Computed values

Within r2SCAN on HSE06 geometries, C_O–Si_Hf in o-HfO₂ in Pca2₁ (-1 charge state, spin-1/2, at the O site with 4 Hf neighbors at an average distance of 2.18 Å, near-C1 symmetry) (remark: this charge is never the stable one; the electron may be partly the host's own) is found to have a total spin population on the C atoms of 0.70 electrons, a total spin population on the Hf atoms of 0.10 electrons, a total spin population on the O atoms of 0.19 electrons and a total spin population on the Si atoms of 0.00 electrons.